Computed values

Al1 Ga1 La1 Zn2, (100) surface slab, approximately 10 Å in thickness, {100}-oriented in the parent tetragonal frame, tin in place of the outermost aluminum by PBEsol -> E_vac − EF 3.95 eV
trigonal Fe4 Nb1 Ti1 (P3̄m1, #164), (101̄0) slab, 8.1 Å thick layer by PBEsol -> E_vac − EF 4.20 eV
TiMoSe4 (Cm), sheet, 3 layers by HSE06+D3(BJ) -> E_vac − EF 5.95 eV
orthorhombic Nb1 Sb1 Zr1 (Pnma, #62), (100) slab, 11.0 Å thick layer by r²SCAN -> E_vac − EF 3.02 eV
trigonal La1 P2 Pt2 Sr1 (P3̄m1, #164), (112̄0) slab, 8.3 Å thick layer by HSE06 -> E_vac − EF 3.88 eV
tetragonal Nb1 Pd3 Zn2 (P4/mmm, #123), (110) slab, 4.0 Å thick layer by PBEsol -> E_vac − EF 4.54 eV
Ag2 Ga1 S4 Sr1, (100) surface slab, ≈10-Å-thick layer with the outermost S substituted by Te, indices in the ordered crystal's lattice basis by HSE06 -> E_vac − EF 6.02 eV
B1 Ru1, (101̄0) surface slab, thickness of about 12 Å, with substitution of the outermost B by C by HSEsol -> E_vac − EF 5.22 eV